Computed values

HSE06@PBE run on zinc-blende ZnS (110), 5.8 Å thick film finished: calculated direct band gap = 3.528 eV [lab value: bulk ZnS (sphalerite, F-43m): band gap = 3.6 eV (at Γ)]
DFT-PBEsol run on Al4 As4 Ga1 In1 Sb2 (space group Cm, No. 8) finished: reciprocal of the direction-averaged inverse hole effective mass = 0.322 m₀, mixing enthalpy with respect to Imm2 GaAl₂As₂Sb and Imm2 InAl₂As₂Sb = 3.684 meV per atom
DFT-PBE run on Pd1 Pt1 Si1 (space group P31m, No. 157) finished: cell parameter a = 6.461 Å, unit-cell parameter c = 3.662 Å
rigid-ion Morse (force field) run on O4 Si1 Zr1 (100) (space group I4̄m2, No. 119), 3.7 Å thick film finished: surface energy σ = 1.64 J m-2